Within r²SCAN, CaY2Sc [P4/mmm] is found to have an elastic constant (C11) of 65.0 GPa, an elastic constant (C12) of 6.1 GPa, an elastic constant (C13) of 30.5 GPa, an elastic constant (C33) of 44.6 GPa, an elastic constant (C44) of 29.1 GPa and an elastic constant (C66) of 22.2 GPa.
RbPbPS4 [Pnma] was studied in r2SCAN+rVV10, where its elastic constant (C11) equals 39.3 GPa, its elastic constant (C12) equals 12.4 GPa, its elastic constant (C13) equals 19.1 GPa, its elastic constant (C22) equals 53.9 GPa, its elastic constant (C23) equals 10.3 GPa and its elastic constant (C33) equals 25.2 GPa.
CaPd6Al4 [P-6m2] was studied in r²SCAN, where its elastic constant (C11) equals 197 GPa, its elastic constant (C12) equals 101 GPa, its elastic constant (C13) equals 106 GPa, its elastic constant (C33) equals 183 GPa and its elastic constant (C44) equals 69.2 GPa.
Y6PSe2S3 [C2/m] was studied in r²SCAN, where its elastic constant (C11) equals 150 GPa, its elastic constant (C12) equals 49.4 GPa, its elastic constant (C13) equals 67.5 GPa, its elastic constant (C22) equals 148 GPa, its elastic constant (C23) equals 68.9 GPa and its elastic constant (C33) equals 137 GPa.
Within r²SCAN, Hf3CS3 [P21/m] is found to have an elastic constant (C44) of 67.7 GPa, an elastic constant (C55) of 56.5 GPa, an elastic constant (C66) of 81.0 GPa, an elastic constant (C15) of -3.1 GPa, an elastic constant (C25) of -0.2 GPa and an elastic constant (C35) of -4.6 GPa.
V2MoFe [Fm-3m] was studied in r²SCAN, where its elastic constant (C11) equals 328 GPa, its elastic constant (C12) equals 83.3 GPa and its elastic constant (C44) equals 89.9 GPa.
Within r²SCAN, Ni3Au2In2 [R-3m] is found to have an elastic constant (C11) of 195 GPa, an elastic constant (C12) of 132 GPa, an elastic constant (C13) of 97.2 GPa, an elastic constant (C33) of 184 GPa, an elastic constant (C44) of 21.2 GPa and an elastic constant (C14) of -6.5 GPa.
Sc2CoPt3Si4 [P-4m2] was studied in r²SCAN, where its elastic constant (C11) equals 209 GPa, its elastic constant (C12) equals 105 GPa, its elastic constant (C13) equals 146 GPa, its elastic constant (C33) equals 279 GPa, its elastic constant (C44) equals 66.0 GPa and its elastic constant (C66) equals 81.9 GPa.
Within r²SCAN, La5Pd6 [Cmmm] is found to have an elastic constant (C11) of 98.8 GPa, an elastic constant (C12) of 69.6 GPa, an elastic constant (C13) of 66.0 GPa, an elastic constant (C22) of 92.6 GPa, an elastic constant (C23) of 51.6 GPa and an elastic constant (C33) of 100 GPa.
Sn2VF6 [C2/m] was studied in r2SCAN+U+rVV10, where its elastic constant (C44) equals 32.8 GPa, its elastic constant (C55) equals 14.8 GPa, its elastic constant (C66) equals 6.8 GPa, its elastic constant (C15) equals -8.4 GPa, its elastic constant (C25) equals -3.3 GPa and its elastic constant (C35) equals -0.1 GPa.
Within r²SCAN, α-SrTa2O6 is found to have an elastic constant (C44) of 88.5 GPa, an elastic constant (C55) of 78.5 GPa and an elastic constant (C66) of 68.8 GPa.
CsCeSiSe4 [P212121] was studied in r2SCAN+rVV10, where its elastic constant (C44) equals 10.9 GPa, its elastic constant (C55) equals 6.5 GPa and its elastic constant (C66) equals 12.4 GPa.
Within r²SCAN, MgPd4P2 [Cmmm] is found to have an elastic constant (C44) of 38.1 GPa, an elastic constant (C55) of 10.8 GPa and an elastic constant (C66) of 52.4 GPa.
LaBiIn2Te4 [P2/m] was studied in r2SCAN+rVV10, where its elastic constant (C44) equals 31.2 GPa, its elastic constant (C55) equals 31.3 GPa, its elastic constant (C66) equals 21.1 GPa, its elastic constant (C15) equals -16.0 GPa, its elastic constant (C25) equals 16.2 GPa and its elastic constant (C35) equals 1.1 GPa.
V2Si [Pnma] was studied in r²SCAN, where its elastic constant (C11) equals 291 GPa, its elastic constant (C12) equals 112 GPa, its elastic constant (C13) equals 45.7 GPa, its elastic constant (C22) equals 239 GPa, its elastic constant (C23) equals 61.1 GPa and its elastic constant (C33) equals 317 GPa.
YScAs [I4/mmm] was studied in r²SCAN, where its elastic constant (C11) equals 136 GPa, its elastic constant (C12) equals 55.3 GPa, its elastic constant (C13) equals 45.5 GPa, its elastic constant (C33) equals 158 GPa, its elastic constant (C44) equals 53.6 GPa and its elastic constant (C66) equals 67.0 GPa.